| crystal | space group | system | method | result |
|---|---|---|---|---|
| BeTa2 | I4/mcm | - | revPBE | average DOS within approximately ±0.2 eV of the Fermi level 0.676 states/eV per atom |
| CoMoTa2 | No. 225 | - | PBEsol | average DOS within approximately ±0.2 eV of the Fermi level 0.767 states/eV per atom; electron spin polarization in an energy window around E_F 36.71 %; modulus of rigidity (Hill average) 97.68 GPa; Hill-averaged Young's modulus 257.4 GPa; elastic constant C11 370.8 GPa; elastic constant C12 167.3 GPa |
| PdTeSe | No. 156 | (11-20) slab, t_film = 5.8 Å | PBE | average DOS within approximately ±0.2 eV of the Fermi level 0.282 states/eV per atom |
| Ru3Rh4 | C2/m | - | PBE | average DOS within approximately ±0.2 eV of the Fermi level 1.107 states/eV per atom |